{"formula": "Ba₃In₂O₅Se", "sg": "P4/mmm", "xc": "HSE12s", "elastic Debye temperature [K]": 307.2}
{"formula": "ordered ZnS₀.₂₅Se₀.₂₅Te₀.₅", "sg": "Cm", "case": "+3% uniaxial strain along [010], other dimensions held", "xc": "PET-OMat-S (machine-learned potential)", "remark": "without LO-TO splitting", "highest zone-center phonon frequency [cm-1]": 268}
{"formula": "copper(I) tetracyanoborate", "sg": "P4̄3m", "case": "-0.8% biaxial strain in the (001) plane", "xc": "PET-MAD-S 1.6 (machine-learned potential)", "volume [Å³/atom]": 15.6}
{"formula": "quaternary Heusler MnCoNiSn", "sg": "F-43m", "case": "-1% biaxial strain in the (001) plane", "xc": "r2SCAN", "lowest optical phonon at the zone centre (negative if imaginary) [cm⁻¹]": 191.2}
{"formula": "RbMgAs", "sg": "P4/nmm", "xc": "PET-OMat-S (machine-learned potential)", "elastic constant C44 [GPa]": 11.45, "Poisson's ratio (Hill average)": 0.218, "longitudinal speed of sound in a polycrystal [km/s]": 3.508, "transverse speed of sound in a polycrystal [km/s]": 2.105, "elastic Debye temperature [K]": 224.1}
{"formula": "silicon carbide", "sg": "P6̄m2", "case": "-1% uniaxial strain along [0001]", "experiment": "unstrained SiC (3C, F-43m): smallest direct gap = 5.8 eV (X5v-X1c critical point transition, assigned with band calculation, reflectivity)", "xc": "evGW0@r²SCAN", "computed smallest direct gap [eV]": 2.813}
{"formula": "intermetallic LiAg₂Cu₂", "sg": "Cmcm", "xc": "r2SCAN", "formation energy [eV/atom]": -0.03}
{"formula": "TiSiC₂", "sg": "R3m", "xc": "sX-LDA", "computed band gap [eV]": 1.79}
{"formula": "Mg2LuNbO6", "sg": "R3", "xc": "MVS", "computed smallest direct gap [eV]": 4.377}
{"formula": "ordered Sn₀.₅Ge₀.₂₅Si₀.₂₅", "sg": "Pmm2", "xc": "AM05", "bulk modulus [GPa]": 54}
{"formula": "Na2LiMoF6", "sg": "Fm-3m", "xc": "PBEsol", "largest spin moment on one atom [μB]": 1.857}
{"formula": "ordered K₀.₂Na₀.₈Br", "sg": "R3̄m", "case": "on the lattice of KNa4Cl5", "xc": "PBEsol", "lowest optical phonon at the zone centre (negative if imaginary) [cm⁻¹]": 53.49}
{"formula": "intermetallic ScPtPdIn", "sg": "F4̄3m", "xc": "HSE06", "volume [Å³/atom]": 17.5}
{"formula": "intermetallic CoAu₃", "sg": "R3̄m", "xc": "HSE06", "density of states within about 0.2 eV of the Fermi level [states/eV per atom]": 0.278, "spin polarisation near the Fermi level [%]": -12.11, "largest spin moment on one atom [μB]": 1.998}
{"formula": "Hg2MnZnS2Se2", "sg": "P1", "xc": "PBEsol+U", "net magnetic moment [μB/atom]": 0.00}
{"formula": "niobium tungsten molybdenum silicide (NbWMoSi₆)", "sg": "Fmm2", "xc": "PET-MAD-S 1.6 (machine-learned potential)", "shear modulus (Hill average) [GPa]": 158.5, "Young's modulus (Hill average) [GPa]": 367.8, "Poisson's ratio (Hill average)": 0.160, "longitudinal speed of sound in a polycrystal [km/s]": 7.324, "transverse speed of sound in a polycrystal [km/s]": 4.659, "elastic Debye temperature [K]": 637.8}